1. NbNi<sub>2</sub>Al (P4/mmm, No. 123), Ni-site Au, 25% Au substitution: HSEsol mean density of states in a window of roughly ±0.4 eV centred on E<sub>F</sub> 0.535 states/eV per atom
2. AcFBrI, two-dimensional structure: r²SCAN calculated largest eigenvalue gap in the neighborhood of the Fermi level 4.192 eV, calculated energy gap between occupied and unoccupied states 4.192 eV
3. Zr<sub>3</sub>FeSi<sub>3</sub> (C2/m, No. 12), Si-site Ga (next to 3 Fe), 1 in every 18 substituted: PET-OMat-S (machine-learned potential) substitutional energy 1.2 eV
4. Ga<sub>3</sub>Al<sub>2</sub>P<sub>5</sub> (C2, No. 5), P-site Sn (site 3 of 3), 1 in every 15 substituted: PET-MAD-S 1.6 (machine-learned potential) substitutional energy 2.7 eV
5. Ba<sub>3</sub>In<sub>2</sub>P<sub>4</sub> (C2/m, No. 12): SG4 (remark: doubtful: it includes the strain energy of another functional's geometry) ΔE<sub>f</sub> -0.8 eV per atom
6. MgYSc<sub>2</sub>Cu<sub>4</sub> (R-3m, No. 166), Cu-site Zn (11-fold site), 1 in every 16 substituted: HSE mean density of states in a window of roughly ±0.4 eV centred on E<sub>F</sub> 0.520 states/eV per atom
7. Ca2Au3InGa4 (P-4m2), Cd substituting for Ga (site 1 of 3), 5% Cd: HISS mean density of states in a window of roughly ±0.4 eV centred on E<sub>F</sub> 0.353 states/eV per atom
8. Ti<sub>2</sub>ZnN (P6<sub>3</sub>/mmc, No. 194), Zn-site Ru, 1 in every 8 substituted: SOGGA (remark: doubtful: it includes the strain energy of another functional's geometry) substitutional energy 0.5 eV
9. Y<sub>2</sub>Pt<sub>6</sub>P (C2/m, No. 12), neutral Pt interstitial, 36-atom simulation cell: SG4 mean density of states in a window of roughly ±0.4 eV centred on E<sub>F</sub> 0.401 states/eV per atom
10. CuAg2InP2O8 (C2/m): MACE-MPA-0 (machine-learned potential) V/N 13 Å3/atom
11. Nb<sub>6</sub>AlGaC<sub>2</sub> (Amm2, No. 38): PET-OMat-S (machine-learned potential) V/N 15 Å3/atom
12. In3AlP2As2 (C2), neutral Al-on-As antisite, 32-atom cell: GGA-PBEsol (remark: doubtful) total spin magnetic moment of the cell 0.206 Bohr magnetons, largest atomic spin magnetic moment 0.037 Bohr magnetons
13. Ti<sub>5</sub>Sb<sub>3</sub> (P6<sub>3</sub>/mcm, No. 193), Ti-site Sc (8-fold site), 1 in every 20 substituted: SevenNet-0 (machine-learned potential) substitutional energy -0.3 eV
14. InAlBSb<sub>3</sub> (Imm2, No. 44), (010)-oriented surface, 8.3 Å thick film: v2-sregTM calculated bandgap 0.0 eV
15. Mn<sub>6</sub>BGe<sub>2</sub> (P31m, No. 157), neutral Mn-on-Ge antisite, 27-atom supercell, elemental reference states: HSE (remark: doubtful: it includes the strain energy of another functional's geometry) formation energy E<sub>f</sub> 1.8 eV
16. BaAgAuS<sub>2</sub> (C2/m, No. 12), neutral Ag-site vacancy, 30-atom simulation cell: TASK calculated largest eigenvalue gap in the neighborhood of the Fermi level 2.014 eV, calculated energy gap between occupied and unoccupied states 0.000 eV